First-principles data

We ran r2SCAN+rVV10 on an isolated slab with 8 metal-atom layers built from bulk ferroelectric Pca21 HfO$_2$ in the (101) orientation (spontaneous polarization along c, (1×2) supercell, 1 O²⁻/73 Å² shifted from the − face to the + face) (remark: not checked against measurements) and found that its surface stress f along the 5.01 Å cell axis (f > 0 for tension) is -1.63 N/m, its τ$_⊥$ (surface stress normal to the 5.01 Å cell edge, tension positive) is 4.21 N/m and its magnitude of the surface shear stress along the 5.01 Å cell edge is 0.59 N/m.